Computed values

Au2Ta2P3Cl3 (space group Amm2) by MACE-MPA-0 (machine-learned potential) → formation energy -0.41 eV/atom
SrFeCO2 (space group P4/mmm), +2.4% biaxial strain in (100), no Poisson relaxation by SevenNet-l3i5 (machine-learned potential) → energy difference ΔE with respect to the unstrained lattice 16.96 meV atom⁻¹, avg. in-plane stress (+ = tension) 8.853 GPa
CdZnGa4O8 (cadmium zinc gallium oxide) (space group C2/m), -0.5% (001) biaxial strain by SevenNet-0 (machine-learned potential) → volume per atom 11.3 A^3/atom
TaHfSe4 (tantalum hafnium selenide) (space group P-6m2) by PBE+D3(BJ) → density of electronic states g(E) within roughly 0.2 eV on either side of the Fermi level 0.485 states/eV per atom
Sc3Ga2N5 (scandium gallium nitride) (space group I4/mmm), at the lattice parameters of Sc3In2N5 by HSE03 → calculated minimum direct band gap 0.862 eV
ScInSi2O7 (space group C2), -2% biaxial strain in the (010) plane by GGA-PBE → calculated minimum direct band gap 3.654 eV
intermetallic ReZn (space group Pm-3m), at the lattice parameters of MnZn by GGA-PBEsol (remark: doubtful) → modulus of rigidity (Hill average) 99.00 GPa, Young's modulus (Voigt–Reuss–Hill average) 270.6 GPa, ν_H 0.367
LuBiAl2O6 (lutetium bismuth aluminum oxide) (space group Fm-3m), at a pressure of 3 GPa by MACE-MPA-0 (machine-learned potential) → volume per atom 10.3 A^3/atom
Co4Ti4Ge7 (space group I4/mmm) by GGA-PBE → maximum local spin moment 0.000 Bohr magnetons
ZrTi3Si4 (space group P21/m), +2.25% uniaxial strain along [010], other dimensions held by PET-MAD-S 1.6 (machine-learned potential) → energy difference ΔE with respect to the unstrained lattice 5.872 meV atom⁻¹, uniaxial stress σ (positive in tension) 5.154 GPa
Li4LaNbN4 (lithium lanthanum niobium nitride) (space group P2/m) by GGA-PBEsol → hole effective mass m_h* harmonically averaged over directions 0.497 m₀
GaB2As2Sb (space group P3m1) by r²SCAN → modulus of rigidity (Hill average) 75.26 GPa, Young's modulus (Voigt–Reuss–Hill average) 179.5 GPa, elastic modulus C11 198.9 GPa, elastic modulus C12 45.90 GPa, elastic modulus C13 37.54 GPa